Calculated properties

Formula  Space group  Case  Functional  Remark  Result
Hf2CN4  P-3m1  -  PBEsol  -  frequency of the lowest Γ-point optical mode (negative values denote imaginary frequencies) 115.2 cm^-1; ⟨ε∞⟩ 6.537; mean long-wavelength refractive index 2.557; birefringence Δn (ne − no) 0.385
orthorhombic Ge2NbSi4W2  Fmm2  -  PBEsol  -  frequency of the lowest Γ-point optical mode (negative values denote imaginary frequencies) 114.0 cm^-1
orthorhombic Cd3Cu2Sn  Cmmm  -  PBEsol  -  frequency of the lowest Γ-point optical mode (negative values denote imaginary frequencies) 32.45 cm^-1
rhombohedral Cu3LiNa2Si6  R32  -  PET-OMat-S (machine-learned potential)  -  frequency of the lowest Γ-point optical mode (negative values denote imaginary frequencies) -132.8 cm^-1
KNaSe  P4/nmm  -  MACE-MPA-0 (machine-learned potential)  -  frequency of the lowest Γ-point optical mode (negative values denote imaginary frequencies) 75.28 cm^-1
orthorhombic BeHg2SSe2  Imm2  -  PET-OMAD-S (machine-learned potential)  -  frequency of the lowest Γ-point optical mode (negative values denote imaginary frequencies) 26.25 cm^-1
tetragonal AuLa3N3  P4/mmm  -  PBEsol  -  frequency of the lowest Γ-point optical mode (negative values denote imaginary frequencies) 81.64 cm^-1
rhombohedral Si5Sn  R32  -  GAM  -  frequency of the lowest Γ-point optical mode (negative values denote imaginary frequencies) 78.96 cm^-1
rhombohedral F6TlU  R-3  -  SevenNet-0 (machine-learned potential)  -  frequency of the lowest Γ-point optical mode (negative values denote imaginary frequencies) 24.95 cm^-1
tetragonal AgCa2Pd3Sn4  P-4m2  -  MACE-MPA-0 (machine-learned potential)  -  frequency of the lowest Γ-point optical mode (negative values denote imaginary frequencies) 27.79 cm^-1
SmAu2Ge2  I4/mmm  -  PET-OMat-S (machine-learned potential)  -  frequency of the lowest Γ-point optical mode (negative values denote imaginary frequencies) 11.02 cm^-1
triclinic C24H18N6  P-1  -  r²SCAN+D3(BJ)  -  frequency of the lowest Γ-point optical mode (negative values denote imaginary frequencies) 35.79 cm^-1
rhombohedral Cr2N5TiZr2  R3m  -  MACE-MPA-0 (machine-learned potential)  -  frequency of the lowest Γ-point optical mode (negative values denote imaginary frequencies) 85.44 cm^-1
trigonal BaCd2P2  P-3m1  biaxial ε∥ = +3%, (11-20) plane  r2SCAN  -  frequency of the lowest Γ-point optical mode (negative values denote imaginary frequencies) 64.78 cm^-1
tetragonal BO4W  I-4  -  PET-OMat-S (machine-learned potential)  doubtful: it relaxed to a cell whose proportions differ from the given one's by over 8%  frequency of the lowest Γ-point optical mode (negative values denote imaginary frequencies) 135.3 cm^-1
FePtBi6  C2/m  -  PET-OMat-S (machine-learned potential)  -  frequency of the lowest Γ-point optical mode (negative values denote imaginary frequencies) 37.66 cm^-1
monoclinic N2PbSiZr4  P2/m  -  r2SCAN  -  frequency of the lowest Γ-point optical mode (negative values denote imaginary frequencies) -57.66 cm^-1
KLiTlBi  R3m  -  PBEsol  -  frequency of the lowest Γ-point optical mode (negative values denote imaginary frequencies) 72.55 cm^-1
monoclinic FeInO4  P21/c  -  MACE-MPA-0 (machine-learned potential)  -  frequency of the lowest Γ-point optical mode (negative values denote imaginary frequencies) 88.78 cm^-1
orthorhombic B4Mn2Ti  Immm  -  PET-OMat-S (machine-learned potential)  -  frequency of the lowest Γ-point optical mode (negative values denote imaginary frequencies) 210.8 cm^-1
tetragonal NOSn4  I41md  -  PBEsol  -  frequency of the lowest Γ-point optical mode (negative values denote imaginary frequencies) -67.54 cm^-1
rock-salt scandium nitride  -  biaxial ε∥ = +1%, (001) plane  LDA  -  frequency of the lowest Γ-point optical mode (negative values denote imaginary frequencies) 285.5 cm^-1
monoclinic CdI2O2Sr2  C2/m  -  MACE-MPA-0 (machine-learned potential)  -  frequency of the lowest Γ-point optical mode (negative values denote imaginary frequencies) 48.86 cm^-1
Sc4Au3Zn  P4/mmm  -  MACE-MPA-0 (machine-learned potential)  -  frequency of the lowest Γ-point optical mode (negative values denote imaginary frequencies) 45.21 cm^-1
TaIrCu4  F-43m  -  HSE06  -  frequency of the lowest Γ-point optical mode (negative values denote imaginary frequencies) 89.52 cm^-1
monoclinic C7H4NiO2S7  C2/c  at a pressure of 1 GPa  rVV10  -  frequency of the lowest Γ-point optical mode (negative values denote imaginary frequencies) 39.07 cm^-1
rhombohedral GeLu4O14Si3  R-3m  -  MACE-MPA-0 (machine-learned potential)  -  frequency of the lowest Γ-point optical mode (negative values denote imaginary frequencies) -28.89 cm^-1
monoclinic Hf2S3Se  C2/m  -  PET-MAD-S 1.6+D3(BJ) (machine-learned potential)  -  frequency of the lowest Γ-point optical mode (negative values denote imaginary frequencies) 43.26 cm^-1
orthorhombic AlLiO6Sn2  Pmm2  -  rigid-ion Morse (force field)  -  frequency of the lowest Γ-point optical mode (negative values denote imaginary frequencies) -293.3 cm^-1
cubic Cs3F4Rb  Im-3m  -  PET-MAD-S 1.6 (machine-learned potential)  -  frequency of the lowest Γ-point optical mode (negative values denote imaginary frequencies) -37.15 cm^-1
rhombohedral Al2SSe  R3m  -  r²SCAN+D3(BJ)  -  frequency of the lowest Γ-point optical mode (negative values denote imaginary frequencies) 79.65 cm^-1
trigonal Be4CdS5  P3m1  -  SevenNet-0 (machine-learned potential)  -  frequency of the lowest Γ-point optical mode (negative values denote imaginary frequencies) 27.31 cm^-1